r2SCAN meta-GGA run on MnNi5 [C2/m] finished: density of states N(E) averaged over approximately E_F ± 0.2 eV = 0.818 states/eV per atom, spin polarisation near the Fermi level = -62.92 %, largest on-site spin moment = 3.509 Bohr magnetons
revTPSS run on InAl2N2As [P3m1], cell parameters taken from InAl2N2P finished: density of states N(E) averaged over approximately E_F ± 0.2 eV = 0.111 states/eV per atom
PBEsol+SOC run on Co8Ag [I4/mmm] finished: density of states N(E) averaged over approximately E_F ± 0.2 eV = 1.198 states/eV per atom, largest on-site spin moment = 1.718 Bohr magnetons, maximum absolute local orbital moment = 0.090 Bohr magnetons
mBEEF run on Cu6Ge [R-3m] finished: density of states N(E) averaged over approximately E_F ± 0.2 eV = 0.277 states/eV per atom
HSEsol run on ZnGaSnBi3 [Imm2], +2.25% [001]/[100] shear strain finished: density of states N(E) averaged over approximately E_F ± 0.2 eV = 0.080 states/eV per atom
DFT (PBEsol) run on Ti2NbSb [Ama2], biaxial ε_∥ = -1.5%, (001) plane finished: density of states N(E) averaged over approximately E_F ± 0.2 eV = 1.283 states/eV per atom, total energy per atom referenced to zero strain = 4.246 meV atom⁻¹, avg. in-plane stress (+ = tension) = -2.784 GPa
r2SCAN meta-GGA run on Ti2Co3Ni2Al3 [P4mm] finished: density of states N(E) averaged over approximately E_F ± 0.2 eV = 0.582 states/eV per atom, spin polarisation near the Fermi level = 14.62 %, largest on-site spin moment = 1.235 Bohr magnetons
DFT (PBEsol) run on Sr2Zn2SiGe [P-6m2] finished: density of states N(E) averaged over approximately E_F ± 0.2 eV = 0.246 states/eV per atom